DFT results

At the DFT-HSE06 level, orthorhombic LiO3P in Ama2, orthorhombic shows a computed band gap of 7.63 eV.
At the DFT-HSE06 level, K2RhGaH6 in Fm-3m shows a computed band gap of 1.46 eV.
At the DFT-r2SCAN level, tetragonal BGe2Nb5 in I4/mcm, tetragonal shows a computed band gap of 0.00 eV.
According to r2SCAN+rVV10, trigonal Cl6Mo4S8Zn3 in P312, trigonal has a computed band gap of 1.87 eV.
At the r2SCAN+rVV10 level, rhombohedral BrFRb in R-3m, rhombohedral shows a computed band gap of 2.97 eV.
At the DFT-r2SCAN level, cubic AsMgNi2 in Fm-3m, cubic shows a computed band gap of 0.00 eV.
According to DFT-HSE06, tetragonal AsOTbZn in P4/nmm, tetragonal (remark: 4f levels left out) has a computed band gap of 1.78 eV.
At the DFT-HSE06 level, monoclinic LaO9P3 in C2/m, monoclinic shows a computed band gap of 7.50 eV.